Simulation summary

We ran DFT-r2SCAN on heavily germanium-doped 4H-SiC (P6_3mc) with 0.781% silicon-site substitution (3.8×10²⁰ cm⁻³) (periodic array of neutral dopants, site beside 4 C (hexagonal), at the undoped r2SCAN lattice, site symmetry 3m) (remark: not checked against measurements; another form is close in energy, and other methods may prefer it) and found that its average distance from Ge to its nearest neighbors is 1.959 Å, its d$_{min}$(Ge–NN) is 1.957 Å, its longest Ge nearest-neighbor bond length is 1.966 Å, its Ge offset from the regular lattice position is 0.00 Å, its avg. NN bond length of the replaced host atom (undoped) is 1.888 Å and its direction-averaged linear strain of the lattice at zero stress is 0.038 %.
When R3m InGaZnO$_{4}$ with 11.1% of the In atoms replaced by Ge (1.4×10²¹ cm⁻³) (crystal with Ga and Zn in separate layers, periodic array of neutral dopants, at the undoped r2SCAN lattice, site symmetry m) is calculated with DFT-r2SCAN (remark: not checked against measurements; the cell's shape limits the site symmetry), the average distance from Ge to its nearest neighbors is 1.968 Å, the d$_{min}$(Ge–NN) is 1.959 Å, the longest Ge nearest-neighbor bond length is 1.984 Å, the Ge offset from the regular lattice position is 0.01 Å and the avg. NN bond length of the replaced host atom (undoped) is 2.188 Å.
When Ge-doped SnO$_{2}$ (P42/mnm, 6.25% of Sn sites substituted, 1.7×10²¹ cm⁻³) (periodic array of neutral dopants, at the undoped r2SCAN lattice, site symmetry mmm) is calculated with DFT-r2SCAN (remark: not checked against measurements), the average distance from Ge to its nearest neighbors is 1.946 Å, the Ge offset from the regular lattice position is 0.00 Å and the avg. NN bond length of the replaced host atom (undoped) is 2.064 Å.
We ran DFT-r2SCAN on InP (F-43m) with Ge on 1.56% of the P sites (3.1×10²⁰ cm⁻³) (periodic array of neutral dopants, at the undoped r2SCAN+rVV10 lattice, site symmetry -43m) (remark: not checked against measurements) and found that its average distance from Ge to its nearest neighbors is 2.571 Å, its Ge offset from the regular lattice position is 0.00 Å and its avg. NN bond length of the replaced host atom (undoped) is 2.549 Å.
We ran DFT-r2SCAN on GaN (space group P63mc) with 2.08% Ge occupancy of the Ga sites (9.2×10²⁰ Ge atoms per cm³) (periodic dopant array, charge state q = 0, cell fixed to the undoped r2SCAN lattice, local symmetry 3m) (remark: not checked against measurements) and found that its average distance from Ge to its nearest neighbors is 1.887 Å, its d$_{min}$(Ge–NN) is 1.885 Å, its longest Ge nearest-neighbor bond length is 1.892 Å, its Ge offset from the regular lattice position is 0.00 Å and its avg. NN bond length of the replaced host atom (undoped) is 1.948 Å.
When GaN (space group P63mc) doped with 1.2×10²¹ cm⁻³ Ge (2.78% of the Ga sublattice) (periodic dopant array, charge state q = 0, cell fixed to the undoped r2SCAN lattice, local symmetry 3m) is calculated with DFT-r2SCAN (remark: not checked against measurements), the average distance from Ge to its nearest neighbors is 1.890 Å, the d$_{min}$(Ge–NN) is 1.889 Å, the longest Ge nearest-neighbor bond length is 1.894 Å, the Ge offset from the regular lattice position is 0.00 Å and the avg. NN bond length of the replaced host atom (undoped) is 1.948 Å.